{"formula": "restructured form of amorphous Al2O3 with F", "case": "one impact of a neutral 15 eV Ar atom, normal incidence (polar angle 0°), impact parameter 0.1 Å to the highest atom (F), 0.07 Å to F 1.3 Å above the top and 0.98 Å to Al at the top, slab temperature 0 K", "xc": "r2SCAN molecular dynamics", "remark": "not checked against measurements; one trajectory, not a mean; a learned potential made the glass", "final polar angle of the scattered Ar atom relative to the surface normal [deg]": 49, "total scattering angle of reflected Ar with respect to the incident beam direction [deg]": 131}